DFT results

Calculations on Ag2SiTe3 [Imm2, orthorhombic] with PET-OMat-S (machine-learned potential) (remark: without LO-TO splitting) yield a maximum zone-center phonon frequency (no LO-TO splitting) of 338 1/cm.